Simulation summary

- Al4SiO8 (No. 12), -3.6% biaxial strain in the (001) plane, other dimensions held: PET-OMat-S+D3(BJ) (machine-learned potential) elastic strain energy 35.31 meV/atom, direction-averaged in-plane stress σ_ip (positive for tension) -16.38 GPa
- VPd3 (Pm-3m), +1% biaxial strain in the (001) plane: MACE-MPA-0 (machine-learned potential) elastic strain energy 2.277 meV/atom, direction-averaged in-plane stress σ_ip (positive for tension) 2.370 GPa